{"compound": "W-substituted Hf0.5Zr0.5O2 in the antipolar orthorhombic Pbca structure with 12.5% dopant and 6.25% compensating vacancies, both on the cation sublattice", "system": "zero external stress, random alloy modelled by one Zr14Hf12W4O64 SQS", "method": "DFT (r2SCAN)", "remark": "not checked against measurements", "smallest pseudocubic lattice constant [Å]": 5.001, "intermediate pseudocubic lattice parameter [Å]": 5.064, "largest pseudocubic lattice parameter [Å]": 5.242}
{"compound": "amorphous TiO2 with 4.1×10¹⁴ OH/cm²", "system": "reaction Ru(tmm)(CO)3 → Ru(tmm)(CO)2* + CO (Ru(tmm)(CO)3 = tricarbonyl(trimethylenemethane)ruthenium) at a full inhibitor layer of pyridine (bound by pyridine + H* → C5H6N*; 1.4 per nm²), A = 1.46 nm², P = 10 Pa", "method": "transition-state theory on HSE06-D3(BJ)//r2SCAN+rVV10", "remark": "not checked against measurements; an unconfirmed saddle; one patch of a glass that a learned potential made; the reference layer relaxed to a lower form; with estimated vibrations", "activation energy of the reaction from the adsorbed state, from the local Arrhenius slope at 250 °C [eV]": 1.73, "log k (base 10, k in s⁻¹) for the surface reaction from the adsorbed state at 250 °C": -3.9, "log10 k_r (reverse reaction, k_r in s⁻¹) at 250 °C": 6.1, "log10 of the fraction of impinging molecules that react at 250 °C": -14.4}
{"compound": "amorphous InGaZnO4", "system": "O atom (bonded to 2 In, 1 Ga and 1 Zn; 3.85 Å from the defect) at interstitial H (charge +1; as a hydroxyl; nearest metals Zn at 2.3 Å, Zn at 2.4 Å, Zn at 2.5 Å, In at 2.5 Å and In at 2.7 Å)", "method": "DFT (r2SCAN)", "remark": "not checked against measurements; a learned potential made the glass; without the cell's charged background, about 0.2 eV higher per unit of positive charge; with the core hole its sign may differ", "O 1s BE shift (initial state only) vs. mean O BE of the defect-free film [eV]": -0.04, "initial-state chemical shift of the O 1s XPS binding energy from the same atom's defect-free value [eV]": 0.05}
{"compound": "substitutional hydrogen on an oxygen site (H_O) in amorphous In2O3", "system": "mean across sites", "method": "HSE06 (relaxed in HSE06)", "remark": "a learned potential made the glass; not checked against measurements; the RPA puts such levels lower in energy; only 7 of 21 sites gave a value; leaves out sites that trap nothing, so probably too deep for the whole film; some of its traps are shallow in r2SCAN, and may ionise in a larger cell", "(-1/+1) CTL below the CBM [eV]": -1.09, "+1/-1 defect level depth below the conduction band edge (positive = below E_C), after any hop to a lower-energy site in each charge state [eV]": -1.36}
{"compound": "amorphous HfO2 with 6.7×10¹⁴ OH/cm²", "system": "reaction O-H* + BCl3 → O-BCl2* + HCl, A = 1.19 nm², P = 10 Pa", "method": "transition-state theory on HSE06-D3(BJ)//r2SCAN+rVV10", "remark": "r2SCAN+rVV10 missed its lab check on sticking probabilities; includes a surface proton's move; one patch of a glass that a learned potential made; the adsorbed product is no minimum; the products lie above the transition state; the saddle covers only an earlier part of the step; with estimated vibrations", "log10(r_net / s⁻¹) per site at 150 °C, competing reactions neglected": 2.3, "log10(r_net / s⁻¹) per site at 250 °C, competing reactions neglected": 4.2, "log10(r_net / s⁻¹) per site at 350 °C, competing reactions neglected": 4.3, "log10(r_net / s⁻¹) per site at 450 °C, competing reactions neglected": 4.3}
{"compound": "the gas-phase dissociative ionization e⁻ + CoCp(CO)(NH3) → Co(CO)(NH3) + Cp⁺ + 2 e⁻", "method": "PBE0-D3(BJ)//ωB97X-D3(BJ)", "remark": "not checked against measurements; the double hybrid and the other functionals disagree; a ground state's spin is unsure", "minimum energy thermochemically required for the reaction at 0 K [eV]": 11.05}
{"compound": "monoclinic (P21/c) ZrO2 with Gd on 3.12% and Ga on 3.12% of cation sites and compensating vacancies on 1.56% of O sites", "system": "zero external stress, random alloy modelled by one Zr30GdGaO63 SQS", "method": "HSE06 on r2SCAN+rVV10 geometries", "remark": "not checked against measurements", "ΔE vs. Pca2_1 [meV per formula unit]": -54.5}
{"compound": "Si0.5Ge0.5(100)-(2×1), with one H on each dimer atom", "system": "N atom (in C5H9N2, which has no bond to the surface; bonded to 3 C; one of 2 alike) of reacted 1,3-dimethylimidazol-2-ylidene (turned into C5H9N2 (with H from the slab, with no bond to the surface)), coverage 0.82 per nm²", "method": "r2SCAN ΔSCF on r2SCAN+rVV10 geometries", "remark": "not checked against measurements; one random arrangement of the alloy; other products may be lower; a charge-transfer final state, so the main line may lie higher", "core-level N 1s binding-energy shift (relative to N bonded to 3 C in gaseous IMe) [eV]": -0.90, "final-state (screening) part of the N 1s shift (relative to N bonded to 3 C in gaseous IMe) [eV]": -2.20}
{"compound": "an extra Mg atom in hydrogenated amorphous silicon carbide (SiC:H) with 42% H", "system": "Fermi level at mid-gap", "method": "DFT (r2SCAN)", "remark": "not checked against measurements; the glass is a bond-switching model; no lower charge was tried", "lowest-energy charge state [e]": 0.00}
{"compound": "amorphous Al2O3", "system": "reaction Al-O + H2S → Al-SH + H-O of one molecule with one Al-O bond, at one 1.82 Å bond picked as typical, with the attacked Al bonded to 5 O, and the leaving O to 3 Al at angles of 118° and 132° to the bond", "method": "transition-state theory on r2SCAN+rVV10", "remark": "not checked against measurements; a learned potential made the glass; other bonds change too; the search is unsure in glasses with a metal; the attacked bond doesn't fully break; no tunnelling or back reaction", "log10 of the first-order rate constant in s⁻¹ at 400 °C for a molecule adjacent to the bond": 12.4, "log10 of the first-order rate constant in s⁻¹ at 900 °C for a molecule adjacent to the bond": 12.7}
{"compound": "gaseous MoSCl2", "system": "name: dichlorosulfidomolybdenum", "method": "ωB97M-V//ωB97X-D3(BJ)", "S 3p contribution to the orbital occupied by the extra electron at the optimized anion geometry [%]": 49, "Mo 4d contribution to the orbital occupied by the extra electron at the optimized anion geometry [%]": 44, "root-mean-square radius of the excess electron's orbital at the optimized anion geometry [Å]": 1.8}
{"compound": "the gas-phase dissociative ionization e⁻ + Li(O2CH) → Li⁺ + O2CH + 2 e⁻", "method": "PBE0-D3(BJ)//ωB97X-D3(BJ)", "remark": "not checked against measurements", "minimum energy thermochemically required for the reaction at 0 K [eV]": 10.62}
{"compound": "brookite TiO2 with 2 La for Ti and 1 O vacancy in 8 formula units", "system": "lowest arrangement found, stress-free", "method": "DFT-LDA", "remark": "the same calculation in r2SCAN+rVV10 missed its lab check; the rutile cell is probably only metastable; the rutile cell is partly reconstructed; the brookite cell is probably only metastable; the brookite cell is partly reconstructed; these methods wrongly put other TiO2 phases below rutile; the brookite cell's phonons weren't tested", "E − E_rutile [meV per formula unit]": -160.3}
{"compound": "Cu2O(100) representing native copper oxide (bridging OH density 5.6 nm⁻²) versus methyl-functionalized a-SiO2 representing SiOCH (Si-CH3 density 2.8 nm⁻², OH density 1.4 nm⁻²)", "system": "initial uptake of bis(ethylcyclopentadienyl)ruthenium with no inhibitor, at 10 Pa precursor", "method": "transition-state theory on optB88-vdW//r2SCAN+rVV10 (no better than guessing on published processes)", "remark": "r2SCAN+rVV10 missed its lab check on sticking probabilities; first steps on ideal surfaces, not a film's selectivity; one patch of a glass that a learned potential made; the limits are for a further step that takes 1 s or no time; the slab may have a lower form; this approach missed its lab check on selectivity; uptake on SiOCH may be too high; uptake on oxidised Cu may be too high", "lower limit of log10 of the uptake rate on oxidised Cu over that on SiOCH at 150 °C": 4.8, "upper limit of log10 of the uptake rate on oxidised Cu over that on SiOCH at 150 °C": 8.5}
{"compound": "amorphous indium gallium zinc oxide with an atomic ratio of In:Ga:Zn = 2:2:1", "system": "Zn atom (bonded to 4 O; 2.39 Å from the defect) at interstitial H (charge -1; as a hydroxyl; nearest metals Zn at 2.4 Å, Zn at 2.5 Å, In at 2.8 Å, In at 2.9 Å and In at 2.9 Å)", "method": "HSE06 on r2SCAN geometries", "remark": "such values missed their lab check; a learned potential made the glass; metals trap two of the electrons, and in HSE06 such forms are almost never as stable as charge +1; includes a lasting rearrangement of the glass", "electric quadrupole interaction constant C_Q(⁶⁷Zn) [MHz]": 19.4}
{"compound": "interstitial H in amorphous In-Zn oxide (In:Zn = 5:1)", "system": "Fermi level at the conduction band minimum, against ½H2", "method": "hybrid DFT (HSE06)", "remark": "a learned potential made the glass; not checked against measurements", "std. dev. over samples of E_f at the most stable site, charge +1 [eV]": 0.06, "between-sample standard deviation of the formation energy at the energetically most favorable site for charge -1, with the -1 state restricted to the hydride [eV]": 0.13}
{"compound": "the reaction Ru(Me-amd)2(CO)2(g) + 5 CH3CH(CH3)OH(g) → Ru(s) + 5 CH3C(CH3)O(g) + 2 CH2CO(g) + 2 N2(g) + 6 CH4(g)", "system": "Me-amd: N,N'-dimethylacetamidinate", "method": "ωB97M(2) with measured sublimation enthalpies", "remark": "the same calculation in ωB97M-V missed its lab check", "ΔH_298K for the reaction [eV]": 0.30}
{"compound": "C", "space_group": "Fd-3m", "system": "As_C, defect charge +1, concentration 1e20 cm⁻³, carrier-phonon scattering not included", "method": "HSE06 (partly with r2SCAN force constants) + T-matrix and Boltzmann transport", "remark": "the same calculation in r2SCAN missed its lab check on dopants that give free carriers; from a small supercell, whose images affect the defect strongly", "suppression of the phonon thermal conductivity at 300 K [%]": 75, "defect contribution to the thermal resistivity at 300 K [m K/kW]": 1.2}
{"compound": "clean GaN(11-20) surface", "system": "reaction AlCl3(g) → AlCl2* + Cl* (dissociative adsorption; AlCl2 goes to the N atom and Cl to the Ga atom) at two bonded surface atoms (bare Ga and bare N), simulation box cross-sectional area: 1.14 nm2", "method": "r2SCAN+rVV10", "remark": "charges from the smooth valence density", "Bader charge on the reacting N atom in the transition state [e]": -1.83, "Bader charge on the reacting Ga atom in the transition state [e]": 1.62, "Bader charge on the reacting Al atom in the transition state [e]": 2.34, "Bader charge on the reacting Cl atom in the transition state [e]": -0.62}
{"compound": "diamond cubic Si", "system": "N_i", "method": "r2SCAN with HSE06 band edges", "remark": "a lower state may be missing; unreliable, as a larger cell changes the relaxation energy greatly", "mean energy of the phonons coupled to electron capture by a center of charge +1 [meV]": 24}
{"compound": "metathesis reaction SiBr4 + SiH3N(CH3)2 → SiBr3N(CH3)2 + SiH3Br in the gas phase", "method": "ωB97X-D3(BJ)", "newly formed Si–N bond distance in product 1 [Å]": 1.69, "Mayer bond order of the first product's new silicon–nitrogen bond": 1.29, "Hirshfeld atomic charge of silicon in product 1 [e]": 0.32, "Si–Br internuclear separation for the new bond in the second-listed product [Å]": 2.21, "Mayer bond order of the new Si-Br bond in the second product": 1.13, "Si Hirshfeld charge (product 2) [e]": 0.31}
{"compound": "Hacac* on Rh(211)", "system": "Hacac: acetylacetone (enol)", "method": "rev-vdW-DF2", "remark": "this method missed its lab check", "E_ads (negative if bound) [eV]": -2.00, "ΔE_f (vs. CH4(g), H2O(g), H2(g)) [eV]": 3.29}
{"compound": "the gas-phase dissociative ionization e⁻ + TiCpCl2 → TiCl2 + Cp⁺ + 2 e⁻", "method": "r2SCAN-D4//ωB97X-D3(BJ)", "remark": "not checked against measurements", "minimum energy thermochemically required for the reaction at 0 K [eV]": 12.24}
{"compound": "gas-phase GaCl3(OH2) fragmenting into GaCl2(OH2) and atomic chlorine", "method": "PBE0-D3(BJ)//ωB97X-D3(BJ)", "remark": "not checked against measurements", "bond dissociation energy at 0 K [eV]": 4.24}